{"compound": "4H-SiC", "system": "Ir_i, M_tot = 1 μ_B at q = +2, M_tot = 0 μ_B at q = +1, metastable state at q = +2", "method": "DD-r2SCAN", "remark": "one charge is never the lowest (negative U)", "mass-weighted structural difference ΔQ = (Σ m_i ΔR_i²)^½ between charge states +2 and +1 [amu^½ Å]": 1.68, "largest single-atom relaxation between charge states +2 and +1 [angstrom]": 0.10}